Calculated properties

We ran DFT (r2SCAN) on La3Au7Si4 (C2/m) and found that its nearest neighbours (Au–Si) is 2.54 Å and its nearest neighbours (La–Si) is 3.13 Å.
When ScTiCuGa (F-43m) is calculated with DFT (r2SCAN), the plasma frequency is 1.51 eV, the rms Fermi velocity is 2.41 ×10⁵ m/s and the resistivity times mean free path is 57.0 ×10⁻¹⁶ Ω m².